DFT results

Al2HgSeTe3 in P1 by PBEsol => formation energy per atom -0.42 eV per atom
N4Ta2Zn in Fd-3m by PBEsol => formation energy per atom -0.89 eV per atom
AuPdZr2 in Fm-3m by WC => formation energy per atom -0.55 eV per atom
AgLiHgSiS4 in I-4 by PBEsol => formation energy per atom -0.63 eV per atom
Lu2O5Zr in C2/c by PBEsol => formation energy per atom -3.53 eV per atom
AuBiF6 in Fm-3m by HSE06 (remark: doubtful: a missing or small moment may come from starting with too little spin, or none) => formation energy per atom -1.53 eV per atom
CoS4Sb in C2/m by r2SCAN+rVV10 => formation energy per atom -0.43 eV per atom
tetragonal perovskite cesium strontium chloride by PET-OMat-S+D3(BJ) (machine-learned potential) => formation energy per atom -2.60 eV per atom
GePb3Te8 in P422 by r2SCAN+SOC (remark: doubtful: it includes the strain energy of another functional's geometry) => formation energy per atom -0.13 eV per atom
Al2Cu3O6Sc in C2/m by LDA => formation energy per atom -2.43 eV per atom
LiNaRaSe4Sn in I-4 by r2SCAN+D3(BJ) => formation energy per atom -1.35 eV per atom
LuScSe2 in R3m by r2SCAN => formation energy per atom -1.81 eV per atom
PtSnY in P63mc by r2SCAN => formation energy per atom -1.13 eV per atom
Hf4W in I4/m by r2SCAN => formation energy per atom 0.08 eV per atom
AgMnAlTe3 in Cm by r2SCAN (remark: not the ground state) => formation energy per atom -0.47 eV per atom
Sr3MoO6 in C2/m by HSE06 => formation energy per atom -2.67 eV per atom
InGaAsP in P-4m2 by HSE06 => formation energy per atom -0.39 eV per atom
Pt3SSe4Te in P1 by SCAN+rVV10 => formation energy per atom -0.50 eV per atom
PtRhW in P4/nmm by GAM => formation energy per atom -0.02 eV per atom
NaSe2Tl in P-6m2 by WC => formation energy per atom -0.58 eV per atom
Ca2MgIn3Zn6 in I4mm by PBEsol => formation energy per atom -0.08 eV per atom
BiIn2LaTe6 in Cm by HSE06+D3(BJ) => formation energy per atom -0.62 eV per atom
Au3Bi2H3La3Sb in R3 by PBEsol => formation energy per atom -0.70 eV per atom
LaN4Sr in C2 by LDA (remark: doubtful: it includes the strain energy of another functional's geometry) => formation energy per atom -1.04 eV per atom
Hf2N2Se in P-3m1 by LDA => formation energy per atom -1.89 eV per atom
cubic calcium hexafluorozirconate by PET-MAD-S 1.6 (machine-learned potential) => formation energy per atom -4.13 eV per atom
IrTi3Zr2 in R-3m by optB88-vdW (remark: doubtful: it includes the strain energy of another functional's geometry) => formation energy per atom -0.48 eV per atom
AlCoCuIr in F-43m by PBEsol => formation energy per atom -0.24 eV per atom
ordered NaMgP0.5As0.5 in P4mm by r2SCAN => formation energy per atom -0.78 eV per atom
NbScSi4Zr4 in P4/m by rev-vdW-DF2 (remark: doubtful: it includes the strain energy of another functional's geometry) => formation energy per atom -0.86 eV per atom
PtRhScSn in I-4m2 by r2SCAN+rVV10 => formation energy per atom -0.96 eV per atom
potassium tetrabromomercurate (K2HgBr4) in C2/m by r2SCAN => formation energy per atom -1.47 eV per atom; vs experiment: K2HgBr4 (phase not stated): formation enthalpy -963.6 kJ/mol, or -1.427 eV/atom